Q: What does r²SCAN give for GaSi2 (space group R-3m)?
A: The net moment is 0.00 μB per atom.

Q: What does r2SCAN+rVV10 give for Rb3SbF6 (space group P21/c)?
A: The net moment is 0.00 μB per atom.

Task: estimate the r²SCAN result for ZnB4Se3 (space group P-43m).
Answer: net moment 0.00 μB per atom

Q: What does r²SCAN give for TlSe-type InGaTe2 (space group I4/mcm)?
A: The net moment is 0.00 μB per atom.

Q: What does r²SCAN give for Ag11ScLi2B4 (space group P-3m1)?
A: The net moment is 0.00 μB per atom.

Task: estimate the r2SCAN+rVV10 result for NbHf10CoBa12O36 (space group R3m).
Answer: net moment 0.00 μB per atom

Q: What does r²SCAN give for ReMgC2 (space group P63/mmc)?
A: The net moment is 0.00 μB per atom.

Task: estimate the r2SCAN+U result for Cu4Si3O8 (space group R-3m).
Answer: net moment 0.00 μB per atom